* cluster of 5 In atoms on α-cristobalite SiO2(101) terminated by 2.4 OSi(CH3)3 and 2.4 OH groups per square nanometer, lowest-energy isomer identified, without surface reaction: DFT (PBEsol) (remark: the same calculation in r2SCAN+rVV10 missed its lab check; an atom lies within the surface; may include a change of the surface itself; includes the cost of raising sunken adatoms to the surface; rests on an intact structure that is metastable against reacting with the surface) energy released per atom when isolated adatoms aggregate into the cluster (positive if exothermic) 1.05 eV, E_detach (one atom to an isolated adatom) 1.54 eV
* hydroxylated α-Al2O3(1-102) (4.1 nm⁻² terminal OH, 4.1 nm⁻² bridging OH), etch step HCl(g) → Cl (on 1 Al) + H (on 1 OH) (HCl splitting its H-Cl bond, starting over Al and O), periodic slab with a lateral area of 1.22 nm²: r2SCAN+rVV10 (remark: not checked against measurements) relative energy of the product (separated reactants = 0) -1.69 eV, ΔE of the same dissociation, separated reactants to lowest-energy product found, bonding not necessarily as in the equation -1.85 eV
* clean Mo(110) surface, band of the umbrella of CH3 bonded to N (2 modes per cell) at the reacting site before the step NMe2* → NMe* + CH3* (earlier: NMe2 is adsorbed alone), lateral cell size 1.1 nm²: DFT (PBEsol) (remark: not checked against measurements) surface-normal component of the infrared intensity per cell 1.7 km/mol
* hydroxylated monoclinic ZrO2(-111), with 4.5 bridging OH per nm², surface Zr atom (bonded to 6 O, and to Cl of the adsorbate; 1.5 Å below the adsorbate-free surface's top heavy atom) beside intact adsorbed AlMe2Cl, coverage 0.75 per nm²: r2SCAN ΔSCF on r2SCAN+rVV10 geometries (remark: its lab check passed, but had no case like this; partly dissociated, with a bond stretched by over 18%; a bond of the surface opens; less sure for a transition metal in a compound) zirconium 3d5/2 core-electron binding energy shift (ΔCEBE) from the same level in the substrate 0.13 eV, initial-state contribution to the Zr 3d5/2 core-level shift relative to the substrate peak 0.08 eV, relaxation contribution to the Zr 3d5/2 chemical shift with respect to the substrate peak 0.05 eV
* bare Ge(100), with buckled dimers (p(2×2)), C atom (bonded to 3 H and Si; one of 3 alike) of intact adsorbed SiHMe3, coverage 0.78 per nm²: r2SCAN+rVV10 length of the C–H bond 1.09 Å, length of the C–Si bond 1.85 Å, vertical position with respect to the top non-H surface atom prior to adsorption 2.0 Å
* third intermediate in the aqueous cleavage of the Si-N bond of Si(NH2)2(OH)-NHSiH3 (a cluster model of silicon nitride) by acid hydrolysis with H3O⁺, 2 further explicit waters, etchant at 1 mol/L, associative path; at this point: adduct: ωB97M-V/SMD//B3LYP-D4 Wiberg bond index of the Si–N bond to the leaving group 0.69, IAO net charge q(Si) of the central atom 1.77 e, leaving N atom charge (IAO) -1.20 e
* otherwise H-covered Si(110), band of the As-H stretch of AsH2 bonded to Ge (one mode per cell) at the reacting site after the step AsH3(g) → AsH2* + H* (at two bonded surface atoms (bare Ge and bare Ge)), 1.3 nm² cell: DFT (PBEsol) (remark: not checked against measurements; the product may have lower forms; rough, from few k-points) IIR per cell (in-plane, x + y) 26 km/mol
* H2O2(ads) on Ir(111) at a preadsorbed hfac coverage of 1.9 nm⁻², 1.61 nm² cell, hfac: hexafluoroacetylacetonate: optB88-vdW//rev-vdW-DF2 (remark: the same calculation in rev-vdW-DF2 missed its lab check on clean surfaces; an adsorbed state may be short-lived; the clean surface's cell may differ in width) ΔΔE_ads vs. clean surface (positive = weaker binding) -0.26 eV